Formula & Symmetry & Case & Functional & Remark & Result \\
\hline
one Nb atom on free-standing monolayer 1H-WSe2 with two neighbouring Se vacancies in the upper face & - & where it lands from below & r2SCAN+rVV10 & - & Bader charge of Nb 1.05 e; Hirshfeld moment of Nb 1.50 μB; net spin moment 3 μB; shortest Nb-Se distance 2.41 Å; shortest Nb-W distance 2.61 Å \\
SiO$_{2}$/Si(110) interface & - & Si atom (bonded to 3 O at 1.62 to 1.64 Å and 1 Si at 2.43 Å; 1.4 Å from the defect's centre; 3.6 Å into the amorphous SiO2 from the interface) at an O vacancy (charge 0; 3.4 Å into the amorphous SiO2 from the interface) in a stack & PBEsol ΔSCF on HSE06 geometries & atoms' shifts narrowly missed their lab check; one small model of the interface; the frozen core made Si's shifts 12% too large in test molecules & core-level Si 2p binding-energy shift (relative to the same atom without the defect) -0.57 eV; initial-state part of the Si 2p shift (relative to the same atom without the defect) -0.10 eV; final-state (screening) part of the Si 2p shift (relative to the same atom without the defect) -0.47 eV \\
the aqueous oxidation of the Si-C bond of Si(OH)2F-CH2SiH3 (a cluster model of SiC or SiCO) by H2O2 with F⁻ & - & 3 further explicit waters, etchant at 1 mol/L, its parts already together, multistep oxidation & ωB97M-V/SMD//B3LYP-D4 & this method missed its lab check; probably too high, as this functional overestimates saddles with a long O-O bond & Gibbs energy barrier at 25 °C (largest rise from the reactants or any minimum reached first) 141.5 kJ/mol; log10 of the Eyring rate per bond in s⁻¹ (25 °C, 1 mol/L of preassociated etchant) -12.0 \\
amorphous-phase Ta$_{3}$N$_{5}$ & - & one N2 molecule, energetically preferred site in one glass model, centered 2.24 Å from the nearest atom of the unperturbed network, closest approach N–Ta at 2.20 Å & PBE0-D3(BJ) on r2SCAN+rVV10 geometries & not checked against measurements; a learned potential made the glass; bonds of the glass change; for the intact gas, which may also react with the glass & solution energy (from the free gas, negative if bound) 1.49 eV \\
initially bare Al(100), then modified (added F: 0.8 per nm²) & - & recoil ejection of Al from the surface, kick along the outward normal to the Al atom, which has 8 Al-Al and 1 Al-F bonds to the surface and lies 1.16 Å below the highest atom, 1.27 nm² cell at 0 K & r2SCAN molecular dynamics & this method missed its lab check on differences between elements' cohesive energies; it probably has to squeeze past another atom; from the kinematics of one elastic head-on hit from behind, so not a sputtering threshold & minimum He ion energy to give the threshold recoil 10.9 eV; minimum Ne ion energy to give the threshold recoil 5.00 eV; minimum Ar ion energy to give the threshold recoil 5.08 eV; minimum Kr ion energy to give the threshold recoil 6.64 eV; minimum Xe ion energy to give the threshold recoil 8.65 eV; minimum electron energy to give the threshold recoil 57.0 keV \\
hydroxyl-covered monoclinic HfO$_{2}$($\bar{1}$11) with OH densities of 2.3 nm⁻² (terminal) and 2.3 nm⁻² (bridging) & - & surface O atom (bonded to 3 Hf, and to Si of the adsorbate; 1.4 Å below the adsorbate-free surface's top heavy atom) beside intact adsorbed SiH3(NEt2), adsorption density 0.76 nm⁻² & HSE06 ΔSCF on r2SCAN+rVV10 geometries & its lab check passed, but had no case like this & core-level O 1s binding energy (from the vacuum level of the adsorbate-free surface, calibrated to one measured line) 535.70 eV; core-level O 1s binding-energy shift (relative to the substrate's own line) 0.50 eV \\
Ta(NMe2)5 adsorbed on bare NiSi(010), in the setting Pnma, whose b is the shortest axis & - & coverage 0.44 × 10¹⁴ cm⁻², molecular state & r2SCAN+rVV10 & not checked against measurements; the thin slab distorts; the surface is metastable, as it has a lower form; at best metastable, as a reacted form is lower in r2SCAN+rVV10 & adsorption energy (negative if bound) -1.58 eV \\
a C vacancy near the interface of SiO2 on 4H-SiC(1-100) & - & 2.1 Å into the 4H-SiC from interface 2, at a site bonded to 4 Si & TASK & one site in one model; the defect moves or rebonds away from this site; the same calculation in HSE06 missed its lab check & effective correlation energy U (charge +1) 0.53 eV; effective correlation energy U (charge 0) 0.57 eV \\
HfSSe over HfS$_{2}$ (Se, Hf and S planes from the bottom up) under AbC AcB-to-AbC BaC sliding & - & stacking sequence read from the bottom up, capital letters denote anions, lattice-matched by strain & optB86b-vdW & not checked against measurements; sensitive to the choice of valence shells & interlayer binding energy (in AbC AcB stacking) 21.05 meV/Å²; sliding barrier (out of AbC AcB stacking) 13.64 meV per unit cell; sliding barrier per area (out of AbC AcB stacking) 1.189 meV/Å²; sliding barrier (out of AbC BaC stacking) 10.51 meV per unit cell; peak interlayer shear stress (out of AbC AcB stacking) 272 MPa \\
tetragonal TiPbO$_{3}$ & P4mm & Pt-for-Pb substitution & r²SCAN & - & Bader charge of the Pt atom (defect charge +2) 1.55 e; Bader charge of the Pt atom (defect charge +1) 1.11 e; Bader charge of the Pt atom (defect charge 0) 0.80 e \\
β-Si3N4(0001) with 6.0 NH2 and 6.0 NH per nm² & - & band of the torsion of CH3 bonded to C (one mode per cell) at the reacting site after the step N-H* + Mo(NtBu)2(NMe2)2 → N-Mo(NtBu)2(NMe2)* + HNMe2, 1.5 nm² cell & r2SCAN+rVV10 & such values missed their lab check in r2SCAN+rVV10; the product may have lower forms & harmonic wavenumber 300 cm-1; harmonic wavenumber with D in place of H 216 cm-1 \\
reaction of Ta(CH$_{3}$O)$_{5}$ with HI to form Ta(CH$_{3}$O)$_{4}$I and CH$_{3}$OH in the gas phase & - & - & transition-state theory with Eckart tunneling on r2SCAN-D4//ωB97X-D3(BJ) & the same calculation in ωB97M-V missed its lab check on rates; a lower saddle may exist; overstated, as the saddle lies below the reactants & log10 of the rate constant in cm³ molecule⁻¹ s⁻¹ (100 °C, high-pressure limit) -11.0; log10 of the rate constant in cm³ molecule⁻¹ s⁻¹ (200 °C, high-pressure limit) -11.6; log10 of the rate constant in cm³ molecule⁻¹ s⁻¹ (300 °C, high-pressure limit) -12.0; log10 of the rate constant in cm³ molecule⁻¹ s⁻¹ (400 °C, high-pressure limit) -12.3 \\
the reaction NH3* → NH2* + H* on Rh(211) precovered with 1.7 (EtCp) per nm² & - & 1.78 nm² cell & rev-vdW-DF2 & this method missed its lab check on clean surfaces' barriers & activation barrier from the adsorbed reactant 0.94 eV; reverse activation barrier from the separately adsorbed products 1.36 eV \\
wurtzite AlN & P6$_{3}$mc & Ca-for-Al substitution adjacent to the H interstitial, spin-polarized, total moment 1 μB at charge state -1 and 0 μB at charge state -2 & HSE06 + one-dimensional multiphonon theory & one charge is never the lowest (negative U); the pair isn't bound at some charges; such values missed their lab check badly, and real capture can be far faster & direct multiphonon capture cross-section at 300 K (electron capture at charge -1) 8.5e-20 cm²; direct multiphonon capture cross-section at 150 K (electron capture at charge -1) 9e-21 cm²; direct multiphonon capture cross-section at 450 K (electron capture at charge -1) 4.4e-19 cm²; direct multiphonon capture coefficient at 300 K (electron capture at charge -1) 1.8e-12 cm³/s; activation energy of the capture cross-section near 300 K (electron capture at charge -1) 0.10 eV \\
SiO$_{2}$(101) (α-cristobalite, 4.9 single silanols/nm²) & - & band of the O-H stretch of weakly hydrogen-bonded OH bonded to Si (the highest in wavenumber of 3 such; one mode per cell) at the reacting site after the step O-H* + HfI4 → O-HfI3* + HI, 1.6 nm² surface cell & rev-vdW-DF2 & such values missed their lab check in r2SCAN+rVV10; the product may have lower forms & harmonic wavenumber 3645 cm-1 \\
amorphous indium gallium oxide with an atomic In:Ga ratio of 1:1 & - & O atom (bonded to 1 In and 3 Ga; to 1 In and 2 Ga without the defect; 2.63 Å from the defect) at interstitial H (charge -1; as H on metal; nearest metals Ga at 1.7 Å, Ga at 2.0 Å, In at 3.1 Å, In at 3.1 Å and In at 3.3 Å) & r²SCAN & not checked against measurements; a learned potential made the glass; usually not the lowest form at this charge; without the cell's charged background, about 0.2 eV higher per unit of positive charge; with the core hole its sign may differ & initial-state O 1s binding-energy shift (relative to its element's mean in the defect-free film) -0.04 eV; initial-state O 1s binding-energy shift (relative to the same atom without the defect) 0.13 eV \\
hexagonal Ru & P6$_{3}$/mmc & cleavage along a (0001) plane doped with V at Ru sites, 1 V per 4 primitive in-plane unit cells (planar density 3.95 × 10¹⁴ cm⁻²), electrically neutral cell, fracture plane between layers 2.13 Å apart, V inside the crystal before fracture & r²SCAN & r2SCAN probably overstates the clean faces' magnetism & Bader charge of V 1.16 e; shortest V-Ru distance 2.636 Å; expansion normal to the sheet -0.05 Å \\
β-SiC & - & Na-for-C substitution, +2 charge state, spin 1/2, Na relaxed off-center & GGA-PBEsol & its small supercell probably lowers the symmetry; from a small supercell, whose images affect the defect strongly & distance from Na to Si (the 2 nearest Si among the neighbors of Na and of its starting site) 2.30 Å; distance from Na to Si (the 3rd to 4th nearest Si among the neighbors of Na and of its starting site) 2.63 Å \\
the gas-phase reaction Hf(CH3)2Cp2 + HOSiH2OSiH2OH → Hf(OSiH2OSiH2OH)(CH3)2Cp + CpH & - & path: direct proton transfer from the second OH; second reactant: a molecular model of a pair of neighbouring silanols; surface modeled: silica & ωB97X-D3(BJ) & - & transition-state entropy at 298 K and 1 bar (relative to the separated reactants, singlet path, step 2 of 2) -211.4 J/(mol K); zero-point contribution to the transition-state enthalpy (relative to the separated reactants, singlet path, step 2 of 2) -3.7 kJ/mol \\
the reaction ZrCp2Cl2* + Al(N(CH3)2)2* → ZrCp2Cl* + Al(N(CH3)2)2Cl* on Al-terminated D023-ZrAl3(110) & - & - & r2SCAN+rVV10//rev-vdW-DF2 & the same calculation in rev-vdW-DF2 missed its lab check & activation barrier from the separately adsorbed reactants 0.60 eV \\
fourth transition state in the aqueous cleavage of the Si-Sb bond of SiF3-SbH2 (a cluster model of antimony-doped silicon) by F⁻ & - & 3 further explicit waters, etchant at 1 mol/L, associative path; at this point: H transfer & B3LYP-D4/C-PCM & - & Si-Sb distance (bond to the leaving group) 4.537 Å; magnitude of the imaginary frequency 876 cm-1 \\
clean TiN(100) surface & - & ordered monolayer of the phosphonic acid C6H2F5O3P (R-PO(OH)2 → RPO3H* + ½ H2, R = pentafluorophenyl), 3.2 molecules per square nanometre, with 2 in the computational cell & BEEF-vdW on rev-vdW-DF2 geometries & this kind of calculation missed its lab check; such changes were mostly too negative & change in work function on coating 1.73 eV \\
tetragonal (P42/nmc) phase of ZrO$_{2}$ doped with La on 6.25% of cation sites, with 1.56% of the O sites vacant for charge compensation & - & coherent with the (111) plane of the polar phase at +3% biaxial strain, in its own most stable orientation, one SQS supercell (Zr$_{30}$La$_{2}$O$_{63}$) & HSE06 on r2SCAN+rVV10 geometries & the same calculation in r2SCAN+rVV10 missed its lab check; the tetragonal cell is distorted, and is tetragonal only on average & energy relative to the monoclinic film 13.5 meV per formula unit \\
amorphous indium zinc oxide with an atomic In:Zn ratio of 1:1 & - & O atom (bonded to 1 In and 3 Zn; 3.08 Å from the defect) at interstitial H (charge -1; as a hydroxyl; nearest metals In at 2.6 Å, Zn at 2.6 Å, In at 2.6 Å, In at 2.9 Å and Zn at 2.9 Å) & HSE06 on r2SCAN geometries & such values missed their lab check; a learned potential made the glass; metals trap two of the electrons, and in HSE06 such forms are almost never as stable as charge +1; includes a lasting rearrangement of the glass & quadrupole coupling C_Q of ¹⁷O 2.43 MHz \\